Compound; Symmetry; Case; Functional; Result
trigonal LiY3Ga2; P-3m1; -; r2SCAN; "elongation of the equilibrium shape 1; flatness of the equilibrium shape 1.034; share of the equilibrium shape on its main form of face 17 %; mean surface energy of the equilibrium shape 1.12 J/m²; formation energy of a 5 nm particle -0.288 eV per atom; sphericity of the equilibrium shape 0.97"
monoclinic InAl2N3; Cm; -; r2SCAN+rVV10; formation energy -1.1 eV per atom
ferroelectric orthorhombic ZrO2; -; Na_{i} center; the study of a defect (r2SCAN, against HSE06's band edges, with one trapped carrier's self-interaction removed); "defect's formation energy in mid-gap, under the growth that favours it 1.91 eV; interstitial's formation energy in mid-gap, from its element 1.76 eV"
orthorhombic Bi2SeS2; Pnma; -; G0W0 with spin-orbit coupling; computed band gap 1.2 eV